First-principles data

According to PBEsol+U, a Mo-on-Bi substitution in BaLaNiBiO6 (Cm) (1 out of 4) (remark: doubtful: the moment doesn't fit the electron count, so bands are partly filled on this k-mesh) has a total magnetic moment per cell of 7.132 Bohr magnetons and a highest spin moment of any atom of 1.689 Bohr magnetons.
At the AM05 level, a P-on-S substitution (site 1 of 3) in Cd2Zn4S3Se3 (P3m1) (1 out of 12) (remark: doubtful) shows a total magnetic moment per cell of 0.000 Bohr magnetons and a highest spin moment of any atom of 0.000 Bohr magnetons.
According to rMS-RPBEl, a Si-on-N substitution (site 2 of 2) in orthorhombic MgGeN2 (1 out of 16) has a total magnetic moment per cell of 0.999 Bohr magnetons and a highest spin moment of any atom of 0.228 Bohr magnetons.
At the DFT (PBEsol) level, Si substituting for P in Fe2P2O7 (C2/m) (1 in 6) shows a total magnetic moment per cell of 25 Bohr magnetons and a highest spin moment of any atom of 3.581 Bohr magnetons.
According to DFT (r2SCAN), Bi substituting for Sn in CdSnO3 (P21/m) (1 in 6) has a total magnetic moment per cell of 0.944 Bohr magnetons and a highest spin moment of any atom of 0.155 Bohr magnetons.
At the DFT (r2SCAN) level, a neutral O vacancy (next to 2 Ti) in Ba3Ti2SnO9 (P-3m1) (30-atom cell) (remark: doubtful: the moment doesn't fit the electron count, so bands are partly filled on this k-mesh) shows a total magnetic moment per cell of 1.128 Bohr magnetons and a highest spin moment of any atom of 0.255 Bohr magnetons.
According to DFT (PBEsol), a neutral Mn-on-Pt antisite (next to 1 Mn and 11 Pt) in MnPt8 (I4/mmm) (27-atom supercell) (remark: doubtful) has a total magnetic moment per cell of 16.17 Bohr magnetons.
At the rVV10 level, a Hg-on-Al substitution in AlSCl (P21/m) (1 out of 8) shows a total magnetic moment per cell of 1 Bohr magnetons and a highest spin moment of any atom of 0.409 Bohr magnetons.
According to DFT (LDA), a neutral vacancy on the Ba sublattice in BaSnO3 (R-3) (40-atom supercell) has a total magnetic moment per cell of 2 Bohr magnetons and a highest spin moment of any atom of 0.219 Bohr magnetons.
According to HSE06+D3(BJ), As substituting for S (site 1 of 4) in WVS4 (P-3m1) (1 in 24) has a total magnetic moment per cell of 5.147 Bohr magnetons and a highest spin moment of any atom of 1.148 Bohr magnetons.
At the SCAN level, a Co-on-Zn substitution in ilmenite-type ZnTiO3 (1 out of 8) shows a total magnetic moment per cell of 3 Bohr magnetons and a highest spin moment of any atom of 2.664 Bohr magnetons.
At the DFT (r2SCAN) level, a Rh-on-Ti substitution in anatase TiO2 (1 out of 10) shows a total magnetic moment per cell of 1 Bohr magnetons.
At the PBEsol+SOC level, a Hf-on-Al substitution in monoclinic AlNbO4 (25% Hf doping) (remark: doubtful: the moment doesn't fit the electron count, so bands are partly filled on this k-mesh) shows a total magnetic moment per cell of 0.749 Bohr magnetons, a highest spin moment of any atom of 0.412 Bohr magnetons and a largest single-atom μ_orb (magnitude) of 0.033 Bohr magnetons.
At the DFT (r2SCAN) level, Ni substituting for In in TlSe-type InGaTe2 (I4/mcm) (1 in 8) shows a total magnetic moment per cell of 1 Bohr magnetons.
According to DFT (LDA), a Nb-on-Zr substitution (site 1 of 3) in HfZr3S7Se (P3m1) (1 out of 9) (remark: doubtful: the moment doesn't fit the electron count, so bands are partly filled on this k-mesh) has a total magnetic moment per cell of 0.625 Bohr magnetons and a highest spin moment of any atom of 0.243 Bohr magnetons.
According to DFT (r2SCAN), a neutral vacancy on the Au sublattice in CrAuF6 (R-3) (32-atom supercell) has a total magnetic moment per cell of 3 Bohr magnetons and a highest spin moment of any atom of 2.225 Bohr magnetons.
According to TASK, a Zn-on-Ge substitution in MgGeO3 ilmenite (1 out of 8) has a total magnetic moment per cell of 1.995 Bohr magnetons and a highest spin moment of any atom of 0.235 Bohr magnetons.
At the DFT (r2SCAN) level, a neutral vacancy on the vanadium sublattice in SrHfV2O8 (P-1) (36-atom supercell) shows a total magnetic moment per cell of 1 Bohr magnetons and a highest spin moment of any atom of 0.328 Bohr magnetons.
According to PBEsol+SOC, a neutral vacancy on the Ge sublattice (site 1 of 3) in γ-PbGe4O9 (28-atom supercell) (remark: doubtful) has a total magnetic moment per cell of 0.126 Bohr magnetons and a highest spin moment of any atom of 0.029 Bohr magnetons.
At the MN15-L level, N substituting for O (4-fold site) in BaTiAs2O8 (P-3) (1 in 24) shows a total magnetic moment per cell of 1 Bohr magnetons and a highest spin moment of any atom of 0.638 Bohr magnetons.
According to PBEsol+U, a Bi-on-Ti substitution in ilmenite NiTiO3 (R-3) (25% Bi doping) (remark: not the ground state) has a total magnetic moment per cell of 7 Bohr magnetons and a highest spin moment of any atom of 1.789 Bohr magnetons.
According to hybrid DFT (HSE06), a neutral As vacancy (site 2 of 4) in Ga5AlAs4Sb2 (Pmm2) (24-atom cell) (remark: doubtful) has a total magnetic moment per cell of 0.000 Bohr magnetons and a highest spin moment of any atom of 0.000 Bohr magnetons.
According to DFT (PBEsol), a neutral vacancy on the Sc sublattice (site 1 of 2) in YSc2In3N6 (P4mm) (48-atom supercell) has a total magnetic moment per cell of 1.004 Bohr magnetons and a highest spin moment of any atom of 0.276 Bohr magnetons.
According to DD-PBE0, a P-on-Te substitution (site 1 of 3) in MgCd5Te6 (P-4m2) (1 out of 12) (remark: doubtful) has a total magnetic moment per cell of 0.245 Bohr magnetons and a highest spin moment of any atom of 0.035 Bohr magnetons.
At the optB88-vdW level, a Ta-on-vanadium substitution in NiVO4 (Imma) (1 out of 6) shows a total magnetic moment per cell of 5.96 Bohr magnetons and a highest spin moment of any atom of 0.743 Bohr magnetons.
According to DFT (r2SCAN), a Ge-on-As substitution in Ca3AsClBr2 (P4/mmm) (1 out of 4) has a total magnetic moment per cell of 0.932 Bohr magnetons and a highest spin moment of any atom of 0.381 Bohr magnetons.
At the WC level, Mn substituting for Cu in Cu2ZnSnS4 (I-42m) (12.5% Mn) (remark: doubtful: the moment doesn't fit the electron count, so bands are partly filled on this k-mesh) shows a total magnetic moment per cell of 4.488 Bohr magnetons and a highest spin moment of any atom of 4.178 Bohr magnetons.
At the AM05 level, a N-on-O substitution (next to 2 Ca and 2 Hf) in orthorhombic CaHfO3 (1 out of 24) shows a total magnetic moment per cell of 1 Bohr magnetons and a highest spin moment of any atom of 0.770 Bohr magnetons.
According to MS1, a W-on-Y substitution in β-Y2Si2O7 (C2/m) (1 out of 6) has a total magnetic moment per cell of 3 Bohr magnetons and a highest spin moment of any atom of 2.295 Bohr magnetons.
According to hybrid DFT (HSE06), Se substituting for P in CrNi5P (P4/mmm) (1 in 4) has a total magnetic moment per cell of 14.16 Bohr magnetons and a highest spin moment of any atom of 3.183 Bohr magnetons.
According to DFT (r2SCAN), a N-on-O substitution (next to 1 Co, 1 Cu and 2 Ni) in CuCoNiO4 (Imma) (1 out of 16) has a total magnetic moment per cell of 1 Bohr magnetons.
At the r²SCAN+rVV10 level, a Ti-on-Sc substitution in Sc6TeO12 (R-3) (1 out of 12) (remark: doubtful: the cell isn't fully relaxed) shows a total magnetic moment per cell of 1 Bohr magnetons and a highest spin moment of any atom of 0.154 Bohr magnetons.